{"compound": "amorphous HfO2 with 6.7 F per nm²", "system": "Cl atom (bonded to B, and to Hf of the surface; Cl-B 1.87 Å, Cl-surface Hf 3.00 Å) of intact adsorbed BCl3, coverage 0.84 per nm²", "method": "HSE06 ΔSCF on r2SCAN+rVV10 geometries", "remark": "not checked against measurements; one small patch, and a learned potential made the glass; the surface is metastable, as it has a lower form", "ΔBE(Cl 2p3/2) vs. Cl bonded to B in BCl3(g) [eV]": -2.06}
{"compound": "biaxially strained GaAs(110) (+3.0% in plane, otherwise clean)", "system": "reaction H* + H* → H2(g) (recombinative desorption) at two bonded surface atoms (Ga-H and As-H), slab model with a 1.44 nm² lateral cell", "method": "r2SCAN+rVV10", "Bader charge of the reacting As atom at the transition state [e]": -0.56, "Bader charge of the reacting Ga atom at the transition state [e]": 0.79}
{"compound": "Ru(0001), with a quarter layer of O in hcp hollows (2×2)", "system": "band of the symmetric Ru-O stretch of O bonded to three Ru and Ti (the higher in wavenumber of 2 such; one mode per cell) at the reacting site after the step TiCl4 → TiCl3* + Cl*, 1.0 nm² cell", "method": "GGA-PBEsol", "remark": "the product may have lower forms", "mean bond distance of the stretching bonds [angstrom]": 2.158}
{"compound": "bare Rh(111)", "system": "ordered monolayer of the carboxylic acid C12H25NO2 (R-COOH → RCOO* + ½ H2, R = 11-aminoundecyl), 5.36 molecules per nm², 1 per cell", "method": "rev-vdW-DF2", "remark": "this kind of calculation missed its lab check", "d_SAM (top uncoated-surface atom to top adsorbate atom, excl. H) [angstrom]": 17.9}
{"compound": "a-Si3N4 surface model with 4.3 NH2 sites and 4.3 NH sites per nm²", "system": "etch step (*N)2Si(OH)2 + H2O(g) + H2O(g) → (*N)Si(OH)3 + *NH + H2O(g) (H2O breaking the Si-N back bond, with a second H2O as the proton's relay; once the site has reacted with 1 H2O), cleavage of the 1.74 Å bond of the Si initially coordinated by O at 1.65 and 1.66 Å and N at 1.74 and 1.74 Å, cell area 1.16 nm²", "method": "RPBE//r2SCAN+rVV10", "remark": "not checked against measurements; a better way to the gas may need less; its edge-sharing tetrahedra may be unusually reactive; one patch of a glass that a learned potential made; one site of one small amorphous model; the surface is metastable, as it has a lower form", "E_des of the gaseous product [eV]": 0.02}
{"compound": "wurtzite ZnO", "system": "substitutional nitrogen on the oxygen site complexed with substitutional sulfur on the oxygen site, charge -1, C1 symmetry, local vibrational mode: the 3rd highest of 4", "method": "HSE06 at r2SCAN's lattice", "remark": "its lab check passed, but had no case like this", "harmonic frequency [1/cm]": 642}
{"compound": "gaseous Ir(PH2)F5", "method": "PW6B95-D3(BJ)//ωB97X-D3(BJ)", "remark": "spin-contaminated; a ground state's spin is unsure; a species has a lower, rearranged form; strong spin-orbit coupling is left out", "energy of the quartet relative to the doublet [kJ/mol]": 2.2}
{"compound": "alpha-Al2O3", "space_group": "#167", "system": "substitutional nitrogen on the oxygen site complexed with substitutional zirconium on the aluminum site, minimum-energy configuration at every charge state", "method": "HSE", "remark": "the supercell may bias an open shell's anisotropy; its two charges lie on unlike sites or axes; not checked against measurements", "CTL (+1/0) referenced to the valence band edge, cell volume changed hydrostatically by -1.5% [eV]": 2.123, "CTL (+1/0) referenced to the valence band edge, cell volume changed hydrostatically by +1.5% [eV]": 2.135, "ε(+1/0) − E_VBM at -2% biaxial (001) strain [eV]": 2.059, "ε(+1/0) − E_VBM at +2% biaxial (001) strain [eV]": 2.002, "defect level E(+1/0) − E_v in the most stable orientation, uniaxially stressed along [100] to -1% strain [eV]": 2.120, "defect level E(+1/0) − E_v in the most stable orientation, uniaxially stressed along [100] to +1% strain [eV]": 2.119}